WTiC₂ (R3m, rhombohedral) | HSE03 (remark: without LO-TO splitting) | highest phonon wavenumber at q = 0 (without LO–TO splitting) 776 cm⁻¹
SrGeSn2O6 (Imm2) | MACE-MPA-0 (machine-learned potential) (remark: without LO-TO splitting) | highest phonon wavenumber at q = 0 (without LO–TO splitting) 671 cm⁻¹
LiPd2Cu9 (P-3m1) | PET-OMat-S (machine-learned potential) (remark: without LO-TO splitting) | highest phonon wavenumber at q = 0 (without LO–TO splitting) 399 cm⁻¹
Sc₂CS (R3m, rhombohedral), +2% biaxial strain in the (0001) plane | r2SCAN meta-GGA (remark: without LO-TO splitting) | highest phonon wavenumber at q = 0 (without LO–TO splitting) 527 cm⁻¹
Ga₂Y₂ScN₅ (R3m, rhombohedral), on the lattice of ScIn2Ga2N5 | DFT (PBEsol) (remark: without LO-TO splitting) | highest phonon wavenumber at q = 0 (without LO–TO splitting) 735 cm⁻¹
RbLaIn2Cl6 (R3) | DFT (PBEsol) (remark: without LO-TO splitting) | highest phonon wavenumber at q = 0 (without LO–TO splitting) 240 cm⁻¹
AlCo₂Ge₂ (P3̄m1, trigonal), +2% biaxial strain in the (0001) plane | HSE06 hybrid DFT (remark: without LO-TO splitting) | highest phonon wavenumber at q = 0 (without LO–TO splitting) 331 cm⁻¹
Ga₃AgSc₂ (P3m1, trigonal) | r2SCAN meta-GGA (remark: without LO-TO splitting) | highest phonon wavenumber at q = 0 (without LO–TO splitting) 238 cm⁻¹